Computed values

PBEsol+U+V (U and V by linear response) predicts that spinel zinc ferrite (element: Fe) has a PBEsol+U+V max. site moment of 3.95 μB.